Calculated properties

| compound | symmetry | functional | computed E_onset − E_g [eV] | photon energy hν at the 10 per micron onset of direct absorption [eV] | α_direct at λ = 589 nm [per μm] | photovoltaic efficiency limit of a 0.5 μm film from direct optical transitions [%] |
|---|---|---|---|---|---|---|
| V3W(PO4)6 | P1 | r2SCAN+U shifted to the HSE06 gap | 0.00 | 2.99 | 0.00 | 7.0 |